dissociative electron attachment to gas-phase GeI3 yielding I⁻ and GeI2 by ωB97M-V//ωB97X-D3(BJ) (remark: not checked against measurements) -> thermochemical threshold energy at 0 K -1.97 eV
Ti(SH)3⁻ formation through loss of neutral SH in DEA to gaseous Ti(SH)4 by r2SCAN-D4//ωB97X-D3(BJ) (remark: not checked against measurements) -> thermochemical threshold energy at 0 K 1.59 eV
dissociative electron attachment to gas-phase TaF2Cl2 yielding Cl⁻ and TaF2Cl by ωB97M-V//ωB97X-D3(BJ) (remark: not checked against measurements) -> thermochemical threshold energy at 0 K 0.59 eV
electron-induced heterolytic cleavage CF3OCF=CF2 → CF2OCFCF2⁺ + F⁻ in the gas phase, parent molecule: perfluoro(methyl vinyl ether) by CCSD(T)//ωB97X-D3(BJ) (remark: not checked against measurements) -> thermochemical threshold energy at 0 K 10.18 eV
dissociative ionization of gaseous BH2(SiH3) into BH(SiH3) + H⁺ + 2 e⁻ by electron impact by B2GP-PLYP-D3(BJ)//ωB97X-D3(BJ) (remark: not checked against measurements) -> thermochemical threshold energy at 0 K 17.81 eV
gas-phase ion-pair process e⁻ + TaF3(NH2) → TaF3⁺ + NH2⁻ + e⁻ by B2GP-PLYP-D3(BJ)//ωB97X-D3(BJ) (remark: not checked against measurements) -> thermochemical threshold energy at 0 K 11.26 eV
process e⁻ + Ti(SH) → Ti⁻ + SH (DEA, gas phase) by CCSD(T)//ωB97X-D3(BJ) (remark: not checked against measurements) -> thermochemical threshold energy at 0 K 3.09 eV
the gas-phase dissociative electron attachment e⁻ + TaF5(NH3) → TaF5⁻ + NH3 by r2SCAN-D4//ωB97X-D3(BJ) (remark: not checked against measurements) -> thermochemical threshold energy at 0 K 0.26 eV
gas-phase dissociative electron attachment e⁻ + CoMe(CO)4 → Co(CO)4 + CH3⁻ by B2GP-PLYP-D3(BJ)//ωB97X-D3(BJ) (remark: not checked against measurements; the double hybrid and the other functionals disagree; spin-contaminated) -> thermochemical threshold energy at 0 K 2.94 eV
the gas-phase dissociative electron attachment e⁻ + ZrHF3 → ZrF3⁻ + H by CCSD(T)//ωB97X-D3(BJ) (remark: not checked against measurements) -> thermochemical threshold energy at 0 K 2.03 eV
electron-impact polar dissociation of CoI gas to I⁻ + Co⁺ by PBE0-D3(BJ)//ωB97X-D3(BJ) (remark: not checked against measurements) -> thermochemical threshold energy at 0 K 7.44 eV
gas-phase dissociative electron attachment e⁻ + Zn(Me-amd) → Zn + Me-amd⁻, Me-amd: N,N'-dimethylacetamidinato by B2GP-PLYP-D3(BJ)//ωB97X-D3(BJ) (remark: not checked against measurements) -> thermochemical threshold energy at 0 K -0.47 eV
gas-phase dissociative electron attachment e⁻ + ZnMe(SiMe3) → Zn(SiMe3)⁻ + CH3 by ωB97M-V//ωB97X-D3(BJ) (remark: not checked against measurements) -> thermochemical threshold energy at 0 K 2.16 eV
gas-phase ion-pair formation e⁻ + BCl3(py) → BCl3⁻ + pyridine⁺ + e⁻, py: pyridine by ωB97M-V//ωB97X-D3(BJ) (remark: not checked against measurements) -> thermochemical threshold energy at 0 K 9.84 eV
dissociative ionization of gas-phase ReF6 by electron impact to give ReF5⁺ + F + 2e⁻ by PBE0-D3(BJ)//ωB97X-D3(BJ) (remark: not checked against measurements) -> thermochemical threshold energy at 0 K 14.15 eV
gas-phase DEA reaction MoF4Cl2 + e⁻ → MoF3Cl2⁻ + F by CCSD(T)//ωB97X-D3(BJ) (remark: not checked against measurements; some of this molecule's thresholds have a large triples correction) -> thermochemical threshold energy at 0 K -0.50 eV